Al4C2SSe [I-4] by DFT-r2SCAN => volume 15.8 Å³/atom
GaBN2 [P-4m2] by DFT-HSE06 => computed energy gap 4.39 eV
La2AuZn [Pm] by DFT-PBEsol => heat of formation -0.50 eV atom⁻¹
Na2Tl3Br5 [C2/m] by DFT-r2SCAN (remark: without LO-TO splitting) => highest Γ-point phonon frequency 153 1/cm